DFT results

Formula; Space group; measured; Method; Enthalpy of formation [eV per atom]
Co-Rh-Pt compound Co3Rh4Pt; P4/mmm, no. 123; -; r²SCAN; -0.01
CSb7; Fmmm; -; r2SCAN+rVV10; 0.28
Li3GaP2 (lithium gallium phosphide); Cmce, no. 64; -; r²SCAN; -0.75
ScAgC (scandium silver carbide); P4/mmm, no. 123; -; r²SCAN; -0.36
Ba3O4; I4/mmm, no. 139; -; r²SCAN; -2.46
AgFeF5 (silver iron fluoride); C2/c, no. 15; -; r2SCAN+U; -2.06
FO3SrV; P4/nmm, no. 129; -; r²SCAN; -3.00
GeMoO5; Ima2, no. 46; -; r²SCAN; -1.90
Zr2WO7 (zirconium tungsten oxide); I4/mcm, no. 140; -; r2SCAN+rVV10; -2.97
K2O9Se2V; Cc, no. 9; -; r2SCAN+U+rVV10; -1.54
Al2C (aluminum carbide); P21/c, no. 14; -; r²SCAN; -0.12
K2NiP (potassium nickel phosphide); Cmcm, no. 63; -; r²SCAN; -0.34
Ge2N; Pm, no. 6; -; r²SCAN; 0.00
Cu3In2Sb4 (copper indium antimonide); Pbca, no. 61; -; r2SCAN+rVV10; 0.07
Ga2WN4; P-42m; -; r²SCAN; -0.29
Li2ReI6 (lithium rhenium iodide); P-31m, no. 162; -; r²SCAN; -0.56
PdB (palladium boride); P2/m, no. 10; -; r²SCAN; -0.08
ZnScNb2N5; P3m1; -; r²SCAN; -1.02
CaB6; Pm-3m; formation enthalpy -0.177 eV/atom (298 K); r²SCAN; -0.48
MnOS3Sr2; P1, no. 1; -; r²SCAN; -2.02
VCrCo2Si2 (vanadium chromium cobalt silicide); P-62m, no. 189; -; r²SCAN; -0.41
Ni3AlH; Pm-3m; -; r²SCAN; -0.40
Cu2FPSe4; I4/mmm, no. 139; -; r2SCAN+rVV10; -0.30
Cu3As2 (copper arsenide); P-421m, no. 113; -; r2SCAN+rVV10; 0.03
CdAlSiAs3; C2221; -; HSE; -0.31
O6SiW2; C2/m, no. 12; -; r²SCAN; -2.35
Al2MgN4Si; Pmn21, no. 31; -; r²SCAN; -1.50
Ni2Pd11InTe4 (nickel palladium indium telluride); P4/mmm, no. 123; -; GGA-PBEsol; -0.30
LaRuSiO5; Pbam; -; r2SCAN+rVV10; -2.67
Sc3Ge; Pnma; -; r²SCAN; -0.56
Ba2SnMo2N4 (barium tin molybdenum nitride); P1, no. 1; -; r²SCAN; -0.70
LaPdCu2; Cmcm; -; r2SCAN+rVV10; -0.38